Co4AlGe [P-6m2] by PBE -> atomic volume 11.6 Å3/atom